First-principles data

compound & symmetry & system & method & remark & result \\
\hline
tetragonal (P42/nmc) Hf0.5Zr0.5O2 with Ti on 6.25% of the cation sites & - & clamped to the polar phase's (111) plane at +3% biaxial strain, in its own lowest orientation, one quasi-random Hf15Zr15Ti2O64 cell & DFT-r2SCAN & the same calculation in r2SCAN+rVV10 missed its lab check; the tetragonal cell is distorted, and is tetragonal only on average & mean static permittivity (at fixed strain) 45.2; static permittivity normal to the film (at fixed strain, with its fourfold axis at about 55° to the film's normal) 29.2; lowest principal static permittivity (at fixed strain) 17.7; middle principal static permittivity (at fixed strain) 30.6; highest principal static permittivity (at fixed strain) 87.3 \\
SiO2 (amorphous, 4.1 surface OH per nm²) & - & Hf atom (in C7H11HfN; bonded to N and 5 C, and to 2 O of the surface) of the adsorbed product of the step O-H* + O-Hf(C5H5)(NMe2)2* → (O)2Hf(C5H5)(NMe2)* + HNMe2 (earlier: HfCp(NMe2)3 binds at O-H and loses NMe2 as HNMe2), surface coverage 0.69 nm⁻² & HSE06 ΔSCF on r²SCAN+rVV10 geometries & its lab check passed, but had no case like this; one small patch, and a learned potential made the glass; the surface is metastable, as it has a lower form; its calibration, in a metal, may not carry over; the product may have lower forms; less sure for a transition metal in a compound & core-level Hf 4f7/2 binding energy (from the vacuum level of the adsorbate-free surface, calibrated to one measured line) 22.40 eV \\
[VO2(OH)2]⁻(aq) + Cl⁻(aq) + H⁺(aq) ⇌ [VO2Cl(OH)]⁻(aq) + H2O & - & - & PBE0-D3(BJ)/SMD//B3LYP-D4 with 12 explicit outer waters & not checked against measurements, and ωB97M-V/SMD's mean absolute error on binding constants is 1.8 log units & log10 of the equilibrium constant at 25 °C -0.6 \\
Al–Te pair (neutral atoms, isolated) & - & lowest state found, impact parameter b = 0, vs. Ecm & scalar-relativistic CCSD(T) & not checked against measurements & distance of closest approach (at 3000 eV) 0.3668 Å \\
gas-phase reaction Pt(acac)2 + HF → PtF(acac) + Hacac & - & acac: acetylacetonato & PBE0-D3(BJ) & not checked against measurements & reaction enthalpy at 298 K 191.9 kJ/mol; reaction entropy at 298 K and 1 bar 83 J/(mol K) \\
gas-phase reaction BMe2(SiH3) → BMe2 + SiH3 & - & - & PBE0-D3(BJ) & - & B-Si distance to the leaving ligand in the reactant 2.031 Å; total Wiberg-Mayer bond order to the leaving ligand 0.98; relaxed force constant of the bond that breaks 195 N/m; Bader charge on the leaving ligand in the reactant 0.48 e; electronic dissociation energy to unrelaxed fragments 359 kJ/mol \\
second transition state in the aqueous cleavage of the Si-Si bond of Si(SiH3)F2-SiH3 (a cluster model of silicon) by water (helped by HF) & - & 3 further explicit waters, etchant at 1 mol/L, associative path; at this point: Si-Si breaks & ωB97M-V/SMD//B3LYP-D4 & - & Si-Si Wiberg bond order (bond to the leaving group) 0.15; intrinsic atomic orbital charge on the central Si 1.57 e; intrinsic atomic orbital charge on the leaving Si -0.26 e \\
bare Cu(100) & - & reaction aniline → C6H6N* + H* (by C-H scission), 1.01 nm² cell & optB88-vdW//r²SCAN+rVV10 & not checked against measurements & reaction energy (from the separated reactants to the adsorbed products) -0.28 eV \\
F⁻-mediated splitting of GeH2(SiH3)-OH (SiGe model cluster) at its Ge–O bond under aqueous conditions & - & 3 added explicit waters, c(etchant) = 1 mol/L, associative path instead of the lowest path located & ωB97M-V/C-PCM//B3LYP-D4 & this method missed its lab check; rough, as a constrained structure stands in for a saddle & Gibbs energy barrier at 25 °C (largest rise from the reactants or any minimum reached first) 90.7 kJ/mol \\
In–N bond cleavage in In(OH)F(H2O)-NHIn(OH)2(H2O) (a cluster model of InN) by HF2⁻ in aqueous solution & - & 3 additional explicit H₂O, etchant at 1 mol L⁻¹, path starting with binding of the new group at the metal center & ωB97M-V/SMD//B3LYP-D4 & this method missed its lab check; includes the metal's uptake of water; the metal may hold too few waters; forms with a further bridge, which can be much lower, were left out & electronic energy of the product complex relative to the separated reactants -148.7 kJ/mol \\
amorphous Si3N4 with 4.3 NH2 and 4.3 NH per nm² & - & tetrakis(ethylmethylamido)hafnium adsorbed, 2.33 nm² cell, gas at 10 Pa & transition-state theory on rev-vdW-DF2//r²SCAN+rVV10 & not checked against measurements; one patch of a glass that a learned potential made; the slab has a lower form & log10 of the equilibrium fractional coverage by the intact molecule, ignoring reactions (250 °C) -8.8 \\
bare W(110) surface & - & reaction [C5H14NSi]* + Hf(OiPr)4 → OiPr* + [C5H14NSi]Hf(OiPr)3* (Hf(OiPr)4 = tetraisopropoxohafnium) at a full inhibitor layer of (dimethylamino)trimethylsilane (bound by SiMe3(NMe2) → SiC5H14N* + ½ H2; 2.0 per nm²), 1.48 nm² surface unit cell, gas-phase pressure of 10 Pa & transition-state theory on r²SCAN+rVV10 & not checked against measurements; the product can fall back, so it assumes a further step that takes 1 s; with estimated vibrations & log10 of the net rate per site in s⁻¹, ignoring competing reactions (150 °C) -23.6; log10 of the net rate per site in s⁻¹, ignoring competing reactions (250 °C) -21.1; log10 of the net rate per site in s⁻¹, ignoring competing reactions (350 °C) -20.7 \\
amorphous phase of In-Ga-Zn-O with 3:1:1 cation stoichiometry & - & In atom (bonded to 6 O; 3.19 Å from the defect) at an O vacancy holding one H (charge +1; as H on metal; the missing O was bonded to 1 In and 3 Zn; nearest metals Zn at 2.0 Å, Zn at 2.1 Å, Zn at 2.4 Å, In at 2.5 Å and In at 3.0 Å) & DFT-r2SCAN & such values missed their lab check, which had only other elements; a learned potential made the glass & quadrupole coupling C_Q of ¹¹⁵In -330 MHz; field-gradient asymmetry η 0.46 \\
perovskite-phase SrTiO3 with Mg occupying 1 of the Sr sites in 8 formula units & - & stress-free, space group Amm2, pseudocubic axes a ≤ b ≤ c, single domain at 0 K and fixed strain & DFT-PBEsol & the same calculation in r2SCAN+rVV10 missed its lab check; the cell is polar, so this may be a frozen ferroelectric's response; omits the quantum motion that keeps real SrTiO3 non-polar & permittivity between fields of ±1 MV/cm (along a) 132; polarization induced by 1 MV/cm (along a) 11.56 μC/cm²; energy density stored at 1 MV/cm (along a) 4.88 J/cm³ \\
oxygen vacancy near the a-Al2O3/a-In3GaZn2O8 interface & - & z = 0.6 Å into amorphous In3GaZn2O8, with z = 0 at interface 2 & HISS & one site in one model; shallow levels aren't counted; a lower structure may be missing & stable charge across the gap of amorphous In3GaZn2O8 2 e \\
AlN (wurtzite), Sc content 41.7% of cation sites & - & ε = -1% (biaxial), (0001) film, Al28Sc20N48 SQS supercell, collective wurtzite-to-wurtzite inversion via the layered-hexagonal geometry & DFT-r2SCAN & the same calculation in r2SCAN+rVV10 missed its lab check; real films switch at far lower fields & intrinsic coercive field from the path's steepest slope (forward) 23.2 MV/cm; intrinsic coercive field from the path's steepest slope (backward) 23.4 MV/cm \\
amorphous AlOF & - & top Al atom (originally bonded to 4 F and 2 O) carrying 2 HCOO (the surface has 2 F fewer), in a rebuilt form of the surface, 1.39 nm² cell & r²SCAN+rVV10 & a state may be metastable; one site of one small amorphous model & Bader charge of the Al atom 2.62 e; total Bader charge of the ligands -1.73 e; outward displacement of the Al atom 0.02 Å; length of the Al atom's shortest bond to the surface 1.81 Å; number of the Al atom's remaining bonds to the surface 4 \\
the aqueous cleavage of the Si-N bond of SiF3-NHSiH3 (a cluster model of silicon nitride) by F⁻ & - & 1 further explicit water, etchant at 1 mol/L, associative path & r²SCAN-D4/SMD//B3LYP-D4 & this method missed its lab check; the change with temperature is unreliable; another path, with a much lower barrier, may be taken instead; with so few waters the separated reactants lie too high, so the etchant seems too reactive; ωB97M-V's Si-N barriers are far below those from measured etch rates & log10 of the Eyring rate per bond in s⁻¹ (80 °C, 1 mol/L of etchant) 3.7 \\
tetragonal Al3Zr & I4/mmm & aluminum self-interstitial (Al_i), D0₂₃ structure & DFT-r2SCAN & not checked against measurements & effective formation energy (stoichiometric crystal at 300 °C) 2.26 eV \\
Fe-doped antipolar orthorhombic Pbca ZrO2 with 12.5% Fe on the cation sites and 3.12% charge-compensating O vacancies on the O sites & - & zero external stress, random alloy modelled by one Zr28Fe4O62 SQS & HSE06 on r²SCAN+rVV10 geometries & not checked against measurements & energy relative to the polar Pca21 phase 17.5 meV per formula unit \\
pristine Ru(0001) & - & surface Ru atom (bonded to 9 Ru, and to F of the adsorbate; level with the adsorbate-free surface's top heavy atom; one of 3 alike) beside reacted SF4 (split into F3S (on Ru) and F (on Ru)), surface coverage 0.99 nm⁻² & r²SCAN+rVV10 & other products may be lower & shortest bond length Ru-Ru 2.58 Å; longest bond length Ru-Ru 2.73 Å; bond length Ru-F (to the adsorbate) 2.25 Å \\
normal spinel MgAl2O4 & - & boron on the magnesium site (B_Mg), using elemental reference phases for the atomic chemical potentials & rev-vdW-DF2 with HSE06 band edges & not checked against measurements & formation energy with Fermi level in mid gap 2.47 eV; most stable charge with Fermi level in mid gap 1 e \\
gas-phase reaction Ru(chd)(CO)2 + SiH(OSiH3)3 → RuH(Si(OSiH3)3)(chd)(CO)2 & - & second reactant: a molecular model of a hydride; surface modeled: silica; chd: 1,3-cyclohexadiene & ωB97X-D3(BJ) & the bond is only partly broken in the product & reaction entropy at 298 K and 1 bar -199.9 J/(mol K); zero-point contribution to the reaction enthalpy 3.6 kJ/mol \\
tetragonal Al3Ta & I4/mmm & (213)-oriented surface, outer planes as cut: Al/Al/Al/Ta at depths of 0.0/0.4/0.7/1.1 Å, axes: 3.8 × 3.8 × 8.6 Å & optB88-vdW//rev-vdW-DF2 & not checked against measurements & surface energy (at mid-range chemical potentials) 1.79 J/m² \\